DFT results

## GeSe cluster model GeH2(OH)-SeGeH3 in the intermediate state of its Ge–Se bond-breaking reaction with HF in water, 3 further explicit waters, etchant at 1 mol/L, associative path; at this point: adduct
B3LYP-D4/C-PCM results
Ge-Se distance (bond to the leaving group): 2.590 Å
Ge-F distance (new bond): 1.980 Å
angle between the new bond and the bond to the leaving group: 176 degrees